PBEsol gives TaNb₃O₈ in Cmmm, no. 65 ((001)-plane biaxial strain: +2%, cell clamped out of plane) (remark: doubtful) a strain energy per atom of 15.54 meV atom⁻¹.